DFT results

Experimentally, LuTaO4 (phase not stated) has a density of 9.75 g/cm³. PBEsol gives monoclinic lutetium tantalate (space group Pc, no. 7) an a-axis length of 5.165 Å, a lattice parameter b of 5.083 Å, a length of lattice vector c of 5.529 Å, a density of 9.651 g/cm^3, an average nearest-neighbor distance ⟨dNN⟩ of 1.958 Å and an angle between the a and c axes of the conventional cell of 95.40 °. PBE+D3(BJ) gives trigonal Sn2S2SeTe (space group P3m1, no. 156) (biaxially strained by -0.75% in the (0001) plane) a D(E) averaged from about 0.2 eV below to about 0.2 eV above EF of 0.243 states/eV per atom, a strain energy of 1.049 meV per atom and an average in-plane normal stress (+ tensile, − compressive) of -0.830 GPa. rigid-ion Morse (force field) gives MgZn4O5 (space group I-4) (remark: without LO-TO splitting) a top zone-centre optical mode of 603 cm^-1. PET-OMAD-S (machine-learned potential) predicts that tetragonal W-Cu compound WCu (space group P4/mmm, no. 123) (biaxially strained by -3% in the (001) plane) has a mean atomic volume of 13.3 Å³ per atom. LDA predicts that rhombohedral Cs6OI4 (space group R-3c, no. 167) has a mean atomic volume of 44.5 Å³ per atom. r2SCAN gives Hf2ZrTi2N5 (space group Imm2) (+1.6% biaxial strain in the (100) plane, other dimensions held) a D(E) averaged from about 0.2 eV below to about 0.2 eV above EF of 0.401 states/eV per atom, a strain energy of 10.96 meV per atom and an average in-plane normal stress (+ tensile, − compressive) of 10.01 GPa. PBE gives orthorhombic ordered Hf0.5Ti0.5B (space group Pmc21, no. 26) (biaxially strained by -3% in the (001) plane) a D(E) averaged from about 0.2 eV below to about 0.2 eV above EF of 0.483 states/eV per atom, a strain energy of 31.76 meV per atom and an average in-plane normal stress (+ tensile, − compressive) of -15.10 GPa. PBE predicts that trigonal Zn2Hg2S3Te (space group P3m1, no. 156) ([1-100], [0001] shear strain component = +4.5%) has a calculated bandgap energy of 0.00 eV. PET-MAD-S 1.6 (machine-learned potential) gives a sheet of ordered W0.5Mo0.5Se2 (isotropic in-plane strain of +1%) a strain energy of 2.748 meV per atom and an average in-plane stress (tensile positive) of 1.339 N/m. PBE gives BaMg2Bi2 (space group P-3m1) (+1.5% biaxial strain in the (0001) plane) (remark: without LO-TO splitting) a top zone-centre optical mode of 218 cm^-1. vdW-DF-cx gives monoclinic Sc2InAlN4 (scandium indium aluminum nitride) (space group C2/m, no. 12) ([100], [010] shear strain component = +3%) a calculated bandgap energy of 1.51 eV. PBE predicts that orthorhombic Tb-Ni-Pb compound Tb2Ni5Pb (space group Cmcm, no. 63) has a formation energy of -0.23 eV/atom. r2SCAN+D3(BJ) predicts that tetragonal ordered In0.5Al0.5P (space group P-4m2, no. 115) has a mean atomic volume of 22.7 Å³ per atom. RPBE predicts that rhombohedral Fe-Ir-Sn compound FeIr3Sn4 (space group R3, no. 146) (biaxially strained by +2.4% in the (0001) plane, cell otherwise fixed) (remark: not the ground state) has a net magnetization of 0.22 μB/atom. PBE gives rhombohedral PbCs4CTe (space group R3m, no. 160) a mean atomic volume of 58.5 Å³ per atom. r2SCAN predicts that TiNbRu2 (space group Fm-3m) (at 10 GPa) (remark: doubtful) has a D(E) averaged from about 0.2 eV below to about 0.2 eV above EF of 0.723 states/eV per atom.